Calculated properties

Compound  Symmetry  Theory  Result
orthorhombic ZrNiRhPt  Pmmm  DFT (r2SCAN)  Bader volume averaged over Zr sites 11.7 Å³; Bader volume averaged over Ni sites 12.2 Å³; Bader volume averaged over Rh sites 16.5 Å³; Bader volume averaged over Pt sites 19.0 Å³
rhombohedral Na2BiInBr6  R3  r2SCAN+rVV10  Bader volume averaged over Na sites 9.6 Å³; Bader volume averaged over Bi sites 22.6 Å³; Bader volume averaged over In sites 31.3 Å³; Bader volume averaged over Br sites 41.6 Å³
hexagonal BaPd2Al  P6_3/mmc  DFT (r2SCAN)  Bader volume averaged over Ba sites 28.8 Å³; Bader volume averaged over Pd sites 27.0 Å³; Bader volume averaged over Al sites 12.6 Å³
orthorhombic Mn2Co3Zn3  Pmmm  DFT (r2SCAN)  Bader volume averaged over Mn sites 11.4 Å³; Bader volume averaged over Co sites 12.8 Å³; Bader volume averaged over Zn sites 12.7 Å³
orthorhombic HfAu4Ga  Cmmm  DFT (r2SCAN)  Bader volume averaged over Hf sites 12.6 Å³; Bader volume averaged over Au sites 20.0 Å³; Bader volume averaged over Ga sites 13.2 Å³
orthorhombic VFe2Pd5  Pbam  DFT (r2SCAN)  Bader volume averaged over V sites 10.2 Å³; Bader volume averaged over Fe sites 11.3 Å³; Bader volume averaged over Pd sites 16.2 Å³
TiIr5Al4  P4/mmm  DFT (r2SCAN)  Bader volume averaged over Ti sites 9.1 Å³; Bader volume averaged over Ir sites 22.3 Å³; Bader volume averaged over Al sites 4.1 Å³
BaMoO3  Cm  r2SCAN+U  Bader volume averaged over Ba sites 22.9 Å³; Bader volume averaged over Mo sites 10.1 Å³; Bader volume averaged over O sites 13.3 Å³
Ag7Te6F31  P1  DFT (r2SCAN)  Bader volume averaged over Ag sites 19.6 Å³; Bader volume averaged over Te sites 15.1 Å³; Bader volume averaged over F sites 13.7 Å³
orthorhombic YSc2Au  Immm  DFT (r2SCAN)  Bader volume averaged over Y sites 18.9 Å³; Bader volume averaged over Sc sites 18.0 Å³; Bader volume averaged over Au sites 36.4 Å³
triclinic C7H16AgN3O4  P-1  r2SCAN+rVV10  Bader volume averaged over Ag sites 24.3 Å³; Bader volume averaged over C sites 7.2 Å³; Bader volume averaged over O sites 14.8 Å³; Bader volume averaged over N sites 10.0 Å³; Bader volume averaged over H sites 5.2 Å³
orthorhombic BaRh2Ga3  Cmcm  DFT (r2SCAN)  Bader volume averaged over Ba sites 25.8 Å³; Bader volume averaged over Rh sites 20.3 Å³; Bader volume averaged over Ga sites 16.8 Å³
cubic YScAgAl  F-43m  DFT (r2SCAN)  Bader volume averaged over Y sites 16.6 Å³; Bader volume averaged over Sc sites 13.2 Å³; Bader volume averaged over Ag sites 28.2 Å³; Bader volume averaged over Al sites 30.1 Å³
rhombohedral Li3BaTcN3  R-3  DFT (r2SCAN)  Bader volume averaged over Li sites 3.2 Å³; Bader volume averaged over Ba sites 23.0 Å³; Bader volume averaged over Tc sites 15.5 Å³; Bader volume averaged over N sites 18.1 Å³
rhombohedral MnHf3Se6  R-3  DFT (r2SCAN)  Bader volume averaged over Mn sites 12.3 Å³; Bader volume averaged over Hf sites 13.5 Å³; Bader volume averaged over Se sites 29.4 Å³
monoclinic TaOCl2  C2/m  r2SCAN+rVV10  Bader volume averaged over Ta sites 11.3 Å³; Bader volume averaged over O sites 14.3 Å³; Bader volume averaged over Cl sites 26.9 Å³
rhombohedral Sr3Pd7Zn2  R-3m  DFT (r2SCAN)  Bader volume averaged over Sr sites 18.3 Å³; Bader volume averaged over Pd sites 21.3 Å³; Bader volume averaged over Zn sites 13.6 Å³
Cr5RuRh6  Immm  DFT (r2SCAN)  Bader volume averaged over Cr sites 10.3 Å³; Bader volume averaged over Ru sites 14.6 Å³; Bader volume averaged over Rh sites 16.1 Å³
Ba3YTi2O9  P-3m1  DFT (r2SCAN)  Bader volume averaged over Ba sites 22.0 Å³; Bader volume averaged over Y sites 11.7 Å³; Bader volume averaged over Ti sites 6.9 Å³; Bader volume averaged over O sites 13.4 Å³
FeGeF6  P-1  r2SCAN+U  Bader volume averaged over Fe sites 9.6 Å³; Bader volume averaged over Ge sites 5.4 Å³; Bader volume averaged over F sites 13.8 Å³
monoclinic FeN2Se2  C2/m  r2SCAN+rVV10  Bader volume averaged over Fe sites 10.0 Å³; Bader volume averaged over N sites 17.5 Å³; Bader volume averaged over Se sites 27.0 Å³
orthorhombic SnV2WO8  Cmmm  r2SCAN+U  Bader volume averaged over Sn sites 10.1 Å³; Bader volume averaged over V sites 7.9 Å³; Bader volume averaged over W sites 8.5 Å³; Bader volume averaged over O sites 12.3 Å³
orthorhombic Ca3Pd2Bi3  Cmcm  r2SCAN+rVV10  Bader volume averaged over Ca sites 15.2 Å³; Bader volume averaged over Pd sites 26.9 Å³; Bader volume averaged over Bi sites 36.0 Å³
NaBiSn2Br8  P2/m  r2SCAN+rVV10  Bader volume averaged over Na sites 9.7 Å³; Bader volume averaged over Bi sites 22.2 Å³; Bader volume averaged over Sn sites 23.5 Å³; Bader volume averaged over Br sites 40.1 Å³
tetragonal MgZrGa2  P4/mmm  DFT (r2SCAN)  Bader volume averaged over Mg sites 6.0 Å³; Bader volume averaged over Zr sites 17.6 Å³; Bader volume averaged over Ga sites 23.9 Å³
hexagonal ErHg2  P6/mmm  DFT (r2SCAN)  Bader volume averaged over Er sites 17.4 Å³; Bader volume averaged over Hg sites 26.1 Å³
monoclinic BaY2Ni4Ga2  C2/m  DFT (r2SCAN)  Bader volume averaged over Ba sites 25.5 Å³; Bader volume averaged over Y sites 17.0 Å³; Bader volume averaged over Ni sites 18.1 Å³; Bader volume averaged over Ga sites 20.0 Å³
monoclinic BaBi2Mo4O16  C2/c  DFT (r2SCAN)  Bader volume averaged over Ba sites 24.8 Å³; Bader volume averaged over Bi sites 16.6 Å³; Bader volume averaged over Mo sites 10.0 Å³; Bader volume averaged over O sites 14.8 Å³
CsCl-type CsI  Pm-3m  r2SCAN+rVV10  Bader volume averaged over Cs sites 39.2 Å³; Bader volume averaged over I sites 54.1 Å³
orthorhombic Sr3Ir2Ga2  Pbcm  DFT (r2SCAN)  Bader volume averaged over Sr sites 20.4 Å³; Bader volume averaged over Ir sites 31.4 Å³; Bader volume averaged over Ga sites 24.7 Å³
La2Ni4AlP3  P-4m2  DFT (r2SCAN)  Bader volume averaged over La sites 19.3 Å³; Bader volume averaged over Ni sites 14.0 Å³; Bader volume averaged over Al sites 7.9 Å³; Bader volume averaged over P sites 17.9 Å³
orthorhombic CaPtGe  Imm2  DFT (r2SCAN)  Bader volume averaged over Ca sites 12.9 Å³; Bader volume averaged over Pt sites 26.6 Å³; Bader volume averaged over Ge sites 19.8 Å³